First-principles data

Compound & Space group & Method & Result \\
\hline
InSr$_2$BaO & P4/mmm, No. 123 & PBEsol & resistivity times mean free path, ρλ (in the basal plane) 19.09 10⁻¹⁶ Ω m²; resistivity times mean free path, ρλ (along c) 29.00 10⁻¹⁶ Ω m²; Poisson's ratio (Hill average) 0.256; longitudinal speed of sound in a polycrystal 3.724 km/s; transverse speed of sound in a polycrystal 2.134 km/s; elastic Debye temperature 230.6 K \\
Ru$_6$HfTa & P4/mmm, No. 123 & HSE06 & volume 14.6 Å³ per atom \\